Calculated properties

- Cs2RbF3 [I4/mmm]: r2SCAN E_f -2.85 eV/atom
- La2Pt3AuSn4 [P-4m2]: r2SCAN E_f -0.92 eV/atom
- Sr3PdGa2 [Pnma]: r2SCAN E_f -0.50 eV/atom
- LiAlGe [F-43m]: r2SCAN E_f -0.36 eV/atom
- Fr3CoCl5 [I4/mcm]: r2SCAN+U+rVV10 E_f -1.88 eV/atom
- Y2MnSi2 [C2/m]: r2SCAN E_f -0.78 eV/atom
- RaCa2In6O12 [P-6]: r2SCAN E_f -2.21 eV/atom
- Sc8Ru2Sn [Imm2]: r2SCAN E_f -0.40 eV/atom
- Sr2NiAg [Amm2]: r2SCAN E_f -0.06 eV/atom
- MgNi2O4 [Cm]: r2SCAN+U E_f -1.54 eV/atom
- La3SnSi [Cmmm]: r2SCAN E_f -0.76 eV/atom
- KSrMnCl6 [C2/c]: r2SCAN+U+rVV10 E_f -1.96 eV/atom
- PbSe2O5 [P2_1/c]: r2SCAN E_f -0.98 eV/atom
- Dy3S4 [I-43d]: r2SCAN E_f -2.30 eV/atom
- Sr2Ru2GeN [Immm]: r2SCAN E_f -0.50 eV/atom
- LaPdGa2 [R-3m]: r2SCAN E_f -0.80 eV/atom
- Ag7Zn2 [P-62m]: r2SCAN E_f -0.01 eV/atom
- alpha-LiUO2(AsO4) [P-1]: r2SCAN E_f -2.41 eV/atom
- Sc6As2PTe3 [C2/m]: r2SCAN E_f -1.53 eV/atom
- K2SrCuCl5 [Cmc2_1]: r2SCAN+rVV10 E_f -2.11 eV/atom
- La2Au4GeSi3 [P-4m2]: r2SCAN E_f -0.66 eV/atom
- KNp2Br6 [C2/m]: r2SCAN+rVV10 E_f -1.80 eV/atom
- NiAsF [P2/m]: r2SCAN E_f -1.05 eV/atom
- Ca2RhO3 [Immm]: r2SCAN E_f -2.35 eV/atom
- La2RuAgZn [P2_1/m]: r2SCAN E_f -0.31 eV/atom
- Hg2CdF6 [P4_2/mnm]: r2SCAN E_f -1.85 eV/atom
- Y2ScPd [P4/mmm]: r2SCAN E_f -0.39 eV/atom
- Pt2MnAl [I4/mmm]: r2SCAN E_f -0.88 eV/atom
- C2H5ClN4 [P2_1/c]: r2SCAN+rVV10 E_f -0.13 eV/atom
- AgCoMnCl6 [P-31c]: r2SCAN+U E_f -1.05 eV/atom
- Ca7Sn6 [Pnma]: r2SCAN E_f -0.74 eV/atom
- Ca4Bi3 [I-43d]: r2SCAN+rVV10 E_f -1.03 eV/atom